Calculated properties

Within PBEsol, Yb2O2Te in P-3m1, #164 (external pressure of 3 GPa) is found to have a C33 of 237.0 GPa, a C44 of 85.20 GPa, a ν (Hill average) of 0.265, a longitudinal acoustic velocity (polycrystalline average) of 4.784 km/s, a speed of sound (shear waves, polycrystal) of 2.706 km/s and an elastic Debye temperature θ_D of 348.5 K.
ordered AlP0.5Sb0.5 in P3m1, #156 was studied in PBEsol, where its C33 equals 137.1 GPa, its C44 equals 26.66 GPa, its ν (Hill average) equals 0.280, its Vickers hardness H_V from an empirical formula equals 5.120 GPa, its longitudinal acoustic velocity (polycrystalline average) equals 5.633 km/s and its speed of sound (shear waves, polycrystal) equals 3.113 km/s.
B4 MgS (initially wurtzite) was studied in PBEsol, where its C33 equals 77.88 GPa, its C44 equals 17.68 GPa, its ΔE (vs. P63mc phase) equals -8.45 meV/atom, its ν (Hill average) equals 0.361, its longitudinal acoustic velocity (polycrystalline average) equals 6.279 km/s and its speed of sound (shear waves, polycrystal) equals 2.927 km/s.
Hf2CoCu3Al2 in P3m1, #156 was studied in PBEsol, where its C33 equals 262.6 GPa, its C44 equals 69.69 GPa, its ν (Hill average) equals 0.287, its longitudinal acoustic velocity (polycrystalline average) equals 5.185 km/s, its speed of sound (shear waves, polycrystal) equals 2.833 km/s and its elastic Debye temperature θ_D equals 385.2 K.
MgGd3O in R-3m was studied in PBEsol, where its C33 equals 125.7 GPa, its C44 equals 42.25 GPa, its highest spin moment of any atom equals 6.967 Bohr magnetons, its ν (Hill average) equals 0.244, its longitudinal acoustic velocity (polycrystalline average) equals 4.061 km/s and its speed of sound (shear waves, polycrystal) equals 2.363 km/s.
Within r2SCAN, FrKNaAs in P-3m1, #164 is found to have a C33 of 5.83 GPa, a C44 of 5.59 GPa, a ν (Hill average) of 0.194, a longitudinal acoustic velocity (polycrystalline average) of 2.126 km/s, a speed of sound (shear waves, polycrystal) of 1.309 km/s and an elastic Debye temperature θ_D of 126.2 K.
Within r2SCAN, Mg3S2Se in R3m, #160 is found to have a C33 of 89.19 GPa, a C44 of 17.60 GPa, a ν (Hill average) of 0.343, a longitudinal acoustic velocity (polycrystalline average) of 5.725 km/s, a speed of sound (shear waves, polycrystal) of 2.800 km/s and an elastic Debye temperature θ_D of 325.4 K.
1T-HfS2 was studied in BEEF-vdW, where its C33 equals 21.51 GPa, its C44 equals 4.21 GPa and its ν (Hill average) equals 0.233.
K2Na2PoSe in P4/nmm, #129 was studied in PBEsol, where its C33 equals 30.58 GPa, its C44 equals 9.15 GPa, its ν (Hill average) equals 0.276, its longitudinal acoustic velocity (polycrystalline average) equals 2.988 km/s, its speed of sound (shear waves, polycrystal) equals 1.662 km/s and its elastic Debye temperature θ_D equals 172.8 K.
Within PBEsol, TiAgGe2 in P4/nmm, #129 is found to have a C33 of 172.2 GPa, a C44 of 65.17 GPa, a ν (Hill average) of 0.286, a longitudinal acoustic velocity (polycrystalline average) of 5.098 km/s, a speed of sound (shear waves, polycrystal) of 2.793 km/s and an elastic Debye temperature θ_D of 366.9 K.
Within PBEsol, MnRh2Al4 in P4/mmm, #123 is found to have a C33 of 231.4 GPa, a C44 of 74.49 GPa, an ω_max(Γ) of the simulation cell of 373.1 cm^-1, a highest spin moment of any atom of 1.639 Bohr magnetons, a ν (Hill average) of 0.307 and a longitudinal acoustic velocity (polycrystalline average) of 6.431 km/s.
ZrTe in P-6m2, #187 was studied in r2SCAN, where its C33 equals 200.3 GPa, its C44 equals 102.9 GPa, its ν (Hill average) equals 0.252, its longitudinal acoustic velocity (polycrystalline average) equals 4.889 km/s, its speed of sound (shear waves, polycrystal) equals 2.817 km/s and its elastic Debye temperature θ_D equals 321.6 K.
ZnInPSe in R3m, #160 was studied in PBEsol, where its C33 equals 118.7 GPa, its C44 equals 25.33 GPa, its ν (Hill average) equals 0.303, its longitudinal acoustic velocity (polycrystalline average) equals 4.565 km/s, its speed of sound (shear waves, polycrystal) equals 2.427 km/s and its elastic Debye temperature θ_D equals 280.0 K.
Within PBEsol, Ta6WMo in I4/mmm is found to have a C33 of 324.2 GPa, a C44 of 47.08 GPa, a ν (Hill average) of 0.384, a longitudinal acoustic velocity (polycrystalline average) of 4.282 km/s, a speed of sound (shear waves, polycrystal) of 1.858 km/s and an elastic Debye temperature θ_D of 242.8 K.
MgAl2SnO6 in P-3m1, #164 was studied in r2SCAN+D3(BJ), where its C33 equals 64.10 GPa, its C44 equals 48.99 GPa and its ν (Hill average) equals 0.221.
LaPd6Pb in P4/mmm, #123 was studied in r2SCAN, where its C33 equals 179.5 GPa, its C44 equals 56.13 GPa, its ν (Hill average) equals 0.343, its longitudinal acoustic velocity (polycrystalline average) equals 4.077 km/s, its speed of sound (shear waves, polycrystal) equals 1.991 km/s and its elastic Debye temperature θ_D equals 255.0 K.
Within PBEsol, Pd10AlGaAs2 in I4/mmm, #139 is found to have a C33 of 262.2 GPa, a C44 of 85.17 GPa, a ν (Hill average) of 0.323, a longitudinal acoustic velocity (polycrystalline average) of 5.199 km/s, a speed of sound (shear waves, polycrystal) of 2.658 km/s and an elastic Debye temperature θ_D of 359.0 K.
Sc3Pd2Hg in P4/mmm, #123 was studied in PBEsol, where its C33 equals 141.2 GPa, its C44 equals 53.18 GPa, its ν (Hill average) equals 0.339, its longitudinal acoustic velocity (polycrystalline average) equals 4.414 km/s, its speed of sound (shear waves, polycrystal) equals 2.181 km/s and its elastic Debye temperature θ_D equals 275.3 K.
B6P2AsSb3 in P3m1, #156 was studied in r2SCAN, where its C33 equals 349.0 GPa, its C44 equals 93.12 GPa, its ν (Hill average) equals 0.152, its Vickers hardness H_V from an empirical formula equals 17.13 GPa, its longitudinal acoustic velocity (polycrystalline average) equals 7.320 km/s and its speed of sound (shear waves, polycrystal) equals 4.689 km/s.
Within PBEsol, NbVInC in P-3m1 is found to have a C33 of 277.1 GPa, a C44 of 111.1 GPa, a ν (Hill average) of 0.242, a longitudinal acoustic velocity (polycrystalline average) of 6.183 km/s, a speed of sound (shear waves, polycrystal) of 3.609 km/s and an elastic Debye temperature θ_D of 491.0 K.
Zr2CoNiSb2 in P-4m2, #115 was studied in PBEsol, where its C33 equals 268.1 GPa, its C44 equals 66.07 GPa, its ν (Hill average) equals 0.275, its longitudinal acoustic velocity (polycrystalline average) equals 5.466 km/s, its speed of sound (shear waves, polycrystal) equals 3.046 km/s and its elastic Debye temperature θ_D equals 382.6 K.
Within HSE06, TaTi5Pt2 in P-4m2, #115 (using the TaTi5Fe2 cell parameters) is found to have a C33 of 293.9 GPa, a C44 of 94.13 GPa, a ν (Hill average) of 0.330, a longitudinal acoustic velocity (polycrystalline average) of 5.709 km/s, a speed of sound (shear waves, polycrystal) of 2.875 km/s and an elastic Debye temperature θ_D of 390.5 K.
ordered Nb0.75Ta0.25Mo in P4/mmm, #123 was studied in HSE06, where its C33 equals 419.1 GPa, its C44 equals 41.60 GPa, its ν (Hill average) equals 0.371, its longitudinal acoustic velocity (polycrystalline average) equals 5.553 km/s, its speed of sound (shear waves, polycrystal) equals 2.514 km/s and its elastic Debye temperature θ_D equals 331.9 K.
Within r2SCAN, Sc3Pd2Al4 in P-6, #174 (using the Sc3Pd2In4 cell parameters) is found to have a C33 of 80.88 GPa, a C44 of 59.16 GPa, a ν (Hill average) of 0.188, a longitudinal acoustic velocity (polycrystalline average) of 5.172 km/s, a speed of sound (shear waves, polycrystal) of 3.207 km/s and an elastic Debye temperature θ_D of 385.2 K.
Zr3NbAl2C2 in P3m1, #156 was studied in HSE06, where its C33 equals 255.3 GPa, its C44 equals 114.0 GPa, its ν (Hill average) equals 0.204, its longitudinal acoustic velocity (polycrystalline average) equals 7.221 km/s, its speed of sound (shear waves, polycrystal) equals 4.405 km/s and its elastic Debye temperature θ_D equals 570.1 K.
Ca3AsBrCl2 in P4/mmm, #123 (using the Ca3PBrCl2 cell parameters) was studied in r2SCAN, where its C33 equals 114.5 GPa, its C44 equals 21.12 GPa, its ν (Hill average) equals 0.238, its longitudinal acoustic velocity (polycrystalline average) equals 5.297 km/s, its speed of sound (shear waves, polycrystal) equals 3.105 km/s and its elastic Debye temperature θ_D equals 340.9 K.
Within r2SCAN, Pt5InGe in P4/mmm, #123 is found to have a C33 of 283.2 GPa, a C44 of 76.14 GPa, a ν (Hill average) of 0.350, a longitudinal acoustic velocity (polycrystalline average) of 4.246 km/s, a speed of sound (shear waves, polycrystal) of 2.040 km/s and an elastic Debye temperature θ_D of 269.0 K.
Within r2SCAN, Ti5Se4 in I4/m, #87 is found to have a C33 of 167.8 GPa, a C44 of 62.18 GPa, a ν (Hill average) of 0.286, a longitudinal acoustic velocity (polycrystalline average) of 5.163 km/s, a speed of sound (shear waves, polycrystal) of 2.826 km/s and an elastic Debye temperature θ_D of 356.7 K.
Within PBEsol, YSc2Sb3 in I4/mmm is found to have a C33 of 167.8 GPa, a C44 of 22.76 GPa, a ν (Hill average) of 0.272, a longitudinal acoustic velocity (polycrystalline average) of 4.511 km/s, a speed of sound (shear waves, polycrystal) of 2.523 km/s and an elastic Debye temperature θ_D of 282.4 K.
RhPdAs in P4/nmm was studied in r2SCAN, where its C33 equals 303.9 GPa, its ν (Hill average) equals 0.388, its longitudinal acoustic velocity (polycrystalline average) equals 4.660 km/s, its speed of sound (shear waves, polycrystal) equals 1.992 km/s and its elastic Debye temperature θ_D equals 268.5 K.
TiNb2AlC2 in P63/mmc was studied in HSE06, where its C33 equals 357.0 GPa, its C44 equals 161.6 GPa, its ν (Hill average) equals 0.219, its longitudinal acoustic velocity (polycrystalline average) equals 8.142 km/s, its speed of sound (shear waves, polycrystal) equals 4.882 km/s and its elastic Debye temperature θ_D equals 686.2 K.
Ni4CoAl5 in P4/mmm, #123 was studied in r2SCAN, where its C33 equals 226.0 GPa, its C44 equals 135.0 GPa, its ν (Hill average) equals 0.300, its longitudinal acoustic velocity (polycrystalline average) equals 6.914 km/s, its speed of sound (shear waves, polycrystal) equals 3.697 km/s and its elastic Debye temperature θ_D equals 542.5 K.